Simulation summary

KPuO(AsO₄) in C2/c, #15 by r²SCAN+U -> heat of formation -2.44 eV per atom
La3Rh2(CN)2N in I4/mmm by r²SCAN -> perceptual lightness L* 64, CIE a* -2, yellowness (b*) -5, chroma in the CIE L*a*b* colour space 5
Sr₄MgRh₃O₁₂ in Im-3m, #229 by r²SCAN -> perceptual lightness L* 63, CIE a* -4, yellowness (b*) 13, chroma in the CIE L*a*b* colour space 14
NaFeTiO₄ in Pmc2₁, #26 by r²SCAN+U -> dNN(Ti–O) 1.93 Å, dNN(Fe–O) 2.00 Å, dNN(Na–O) 2.38 Å